DFT results

Compound; Symmetry; System; Theory; Result
ordered Zr₀.₅Ti₀.₅Se₂; #10; -; LDA (VWN); electronic DOS in a window of about ±0.2 eV centered on the Fermi energy 0.239 states/eV per atom
FrFeF₆; #166; -; PBEsol; volume 18.1 Å³/atom
ZrTiCo₂Cu₂In₂; #115; (110) in-plane biaxial strain of +0.8%; r2SCAN; ε⊥ (normal to the (110) plane) -0.957 %
Mn₆InGaC₂; #225; uniaxial strain ∥ [001]: -1%; PBEsol; lowest zone-center optical phonon frequency (negative if imaginary) 115.0 1/cm